Simulation summary

1. monoclinic PbScO$_{2}$F (space group P2$_{1}$/m, #11): SevenNet-0 (machine-learned potential) lowest optical phonon at the zone centre (negative if imaginary) 57.89 cm⁻¹